Simulation summary

* ordered In<sub>1.5</sub>Al<sub>0.5</sub>O<sub>3</sub> in R-3: r2SCAN stiffness matrix element C<sub>15</sub> 21.4 GPa
* Ga<sub>2</sub>Zn<sub>2</sub>Au<sub>2</sub>Sc in R-3m: r2SCAN mean Bader effective charge Q<sub>B</sub> of Sc 1.54 e, mean Bader effective charge Q<sub>B</sub> of Au -1.32 e, mean Bader effective charge Q<sub>B</sub> of Zn 0.37 e, mean Bader effective charge Q<sub>B</sub> of Ga 0.17 e
* InNaP<sub>2</sub>O<sub>7</sub> in P2<sub>1</sub>/c: r2SCAN shifted to the HSE06 gap n(0) 1.60, high-frequency dielectric constant 2.56, index of refraction at 589 nm 1.61, long-wavelength Δn 0.019, Δn(589 nm) 0.020, reciprocal dispersive power 72
* CuGd<sub>2</sub>FrS<sub>4</sub> in Cmcm: r2SCAN+rVV10 maximum spin moment within an atomic sphere 6.96 μB, energy by which the best altermagnetic configuration is favored over the best non-altermagnetic one -3.5 meV per magnetic atom
* SnSr<sub>2</sub>Se<sub>4</sub> in P2<sub>1</sub>/c: r2SCAN+rVV10 calculated spin-orbit-corrected direct band-gap energy 1.49 eV
* Na2MnP5O15 in P21/m: r2SCAN+U electron occupation of the 3d subshell per manganese atom 4.8, centre of gravity of the occupied Mn 3d states with respect to the top of the valence band -3.37 eV, electron occupation of the 3p subshell per phosphorus atom 1.1, centre of gravity of the occupied P 3p states with respect to the top of the valence band -6.03 eV, electron occupation of the 2p subshell per oxygen atom 5.0, centre of gravity of the occupied O 2p states with respect to the top of the valence band -3.22 eV
* PdNi<sub>3</sub>Ti<sub>2</sub>ZrAs<sub>4</sub> in Pm: r2SCAN electron occupation of the 4d subshell per zirconium atom 3.2, Zr 4d-band center vs. E<sub>F</sub> (occupied states) -3.01 eV, electron occupation of the 3d subshell per titanium atom 2.9, Ti 3d-band center vs. E<sub>F</sub> (occupied states) -2.36 eV, electron occupation of the 3d subshell per nickel atom 8.9, Ni 3d-band center vs. E<sub>F</sub> (occupied states) -2.32 eV
* SnSc<sub>6</sub>Sb<sub>5</sub> in C2/m, Mössbauer hyperfine parameters of 119Sn: r2SCAN+rVV10 δ(Sn) relative to CaSnO<sub>3</sub> or SnO<sub>2</sub> 1.99 mm/s, Sn Mössbauer ΔE<sub>Q</sub> -0.08 mm/s, main component V<sub>zz</sub> of the EFG tensor at Sn 0.99 ×10²¹ V/m², η of the EFG at Sn 0.08
* PbAl<sub>2</sub>Se<sub>4</sub>O<sub>12</sub> in P1: r2SCAN distance to the convex hull 0.0 meV atom⁻¹, atomization energy per atom 4.41 eV atom⁻¹, theoretical density 5.00 g/cm^3, formation energy per atom including spin-orbit coupling -1.540 eV atom⁻¹
* CsPbBF<sub>4</sub>Cl<sub>2</sub> in P-4m2: r2SCAN shifted to the HSE06 gap+SOC n(0) 1.73, high-frequency dielectric constant 2.99, index of refraction at 589 nm 1.79, long-wavelength Δn 0.183, Δn(589 nm) 0.235, reciprocal dispersive power 15
* Mn<sub>2</sub>HgCs<sub>3</sub>Cl<sub>9</sub> in R-3m: r2SCAN+U+rVV10 shifted to the HSE06 gap n(0) 1.79, high-frequency dielectric constant 3.20, index of refraction at 589 nm 1.82, long-wavelength Δn 0.021, Δn(589 nm) 0.022, reciprocal dispersive power 35
* Al<sub>5</sub>Ir<sub>6</sub>Sc in Immm: r2SCAN mean Bader basin volume V<sub>Bader</sub> of Sc 8.5 Å3, mean Bader basin volume V<sub>Bader</sub> of Ir 22.7 Å3, mean Bader basin volume V<sub>Bader</sub> of Al 4.4 Å3
* Ga<sub>2</sub>Rh<sub>2</sub>Y in P4/nmm: r2SCAN stiffness matrix element C<sub>11</sub> 181 GPa, stiffness matrix element C<sub>12</sub> 105 GPa, stiffness matrix element C<sub>13</sub> 121 GPa, stiffness matrix element C<sub>33</sub> 182 GPa, stiffness matrix element C<sub>44</sub> 24.8 GPa, stiffness matrix element C<sub>66</sub> 36.6 GPa
* Ho5Au2Sb in I4/mcm: r2SCAN Fermi-level DOS projected onto Ho 5d orbitals (per eV per Ho atom) 0.87, Fermi-level DOS projected onto Au 5d orbitals (per eV per Au atom) 0.073, Fermi-level DOS projected onto Sb 5s orbitals (per eV per Sb atom) 0.016, Fermi-level DOS projected onto Sb 5p orbitals (per eV per Sb atom) 0.16
* Zn<sub>8</sub>AuAg<sub>2</sub> in C2/m: r2SCAN mean Bader effective charge Q<sub>B</sub> of Ag -0.34 e, mean Bader effective charge Q<sub>B</sub> of Au -0.85 e, mean Bader effective charge Q<sub>B</sub> of Zn 0.19 e
* C16H8Fe3N2O8S2 in P-1: r2SCAN+rVV10 magnetization M 0.00 μ_B/atom
* In<sub>3</sub>Au<sub>2</sub>AgY<sub>2</sub>Sr in Amm2: r2SCAN shear modulus 33.7 GPa, elastic modulus (E) 87.6 GPa, Poisson's ratio 0.30, theoretical density 8.60 g/cm^3, bulk modulus (K) 72.2 GPa, universal elastic anisotropy index 1.3
* ThCdBr<sub>6</sub> in R-3: r2SCAN+rVV10 in-plane (ab) hole effective mass 4.0 m_e, m*<sub>h</sub>,∥c 3.8 m_e
* BaH<sub>4</sub>P<sub>2</sub>O<sub>8</sub> in Pccn: r2SCAN incompressibility 39 GPa
* Ni2AuAl in P4/mmm: r2SCAN stiffness matrix element C<sub>11</sub> 276 GPa, stiffness matrix element C<sub>12</sub> 129 GPa, stiffness matrix element C<sub>13</sub> 161 GPa, stiffness matrix element C<sub>33</sub> 260 GPa, stiffness matrix element C<sub>44</sub> 126 GPa, stiffness matrix element C<sub>66</sub> 95.1 GPa
* K2TiO2Se in C2/c: r2SCAN NN Ti–O separation 1.85 Å, NN Ti–Se separation 2.45 Å, NN K–O separation 2.77 Å
* CsAs<sub>2</sub>Se<sub>3</sub> in Pnma: r2SCAN+rVV10 DOS effective mass m<sub>d</sub>* of the conduction band 0.59 m_e, conduction band effective density of states N<sub>c</sub> at 300 K 1.1e+19 cm^-3, E<sub>CB2</sub> − E<sub>CB1</sub> 0.00 eV, hole mass 1.5 m_e, m<sub>dh</sub>* 3.8 m_e, effective density of states at the valence band edge at 300 K 1.9e+20 cm^-3
* FeZr<sub>6</sub>Si<sub>2</sub> in P-62m: r2SCAN NN Zr–Fe separation 2.61 Å, NN Zr–Si separation 2.84 Å
* C<sub>10</sub>H<sub>16</sub>Cl<sub>4</sub>N<sub>6</sub>Pd in P-1: r2SCAN+rVV10 ΔE<sub>f</sub> -0.30 eV atom⁻¹
* FrSeH in I4/m: r2SCAN+rVV10 shifted to the HSE06 gap n(0) 1.97, high-frequency dielectric constant 3.87, index of refraction at 589 nm 2.04, long-wavelength Δn 0.074, Δn(589 nm) 0.087, reciprocal dispersive power 19
* K2Ce2MnSe6 in C2/m: r2SCAN+rVV10 shifted to the HSE06 gap refractive index for 589 nm light polarised parallel to the b-axis 2.02, refractive index n for 589 nm light polarised at 29° to the c axis 2.38, refractive index at 589 nm for light polarized at 12° to a 2.54
* MgSiB in R3m: r2SCAN imaginary part of the interband dielectric function at 0.5 eV 0.00, imaginary part of the interband dielectric function at 0.75 eV 0.00, imaginary part of the interband dielectric function at 1 eV 0.03, imaginary part of the interband dielectric function at 1.25 eV 0.07, imaginary part of the interband dielectric function at 1.5 eV 1.5, imaginary part of the interband dielectric function at 2 eV 5.9
* Eu3Ti2O5 in Immm: HSE06 calculated energy gap 0.00 eV
* Ga<sub>3</sub>Ag<sub>5</sub>Ca<sub>2</sub> in Cmc2<sub>1</sub>: r2SCAN DOS(E<sub>F</sub>) 0.37 per eV per atom
* HfZrO4 in P-1: HSE06 calculated E<sub>g</sub> (direct) 5.44 eV, calculated SOC-corrected band gap 5.38 eV, calculated spin-orbit-corrected direct band-gap energy 5.44 eV
* silicon monoselenide in Imma: GW (G0W0 from HSE06) calculated E<sub>g</sub> (direct) 1.45 eV, VBM quasiparticle weight Z 0.78, QP renormalization factor Z<sub>CBM</sub> 0.79, calculated SOC-corrected band gap 1.45 eV, calculated spin-orbit-corrected direct band-gap energy 1.45 eV
* Ni<sub>2</sub>CaSb<sub>2</sub> in P4/nmm: r2SCAN mean Bader basin volume V<sub>Bader</sub> of Ca 14.2 Å3, mean Bader basin volume V<sub>Bader</sub> of Ni 16.2 Å3, mean Bader basin volume V<sub>Bader</sub> of Sb 26.0 Å3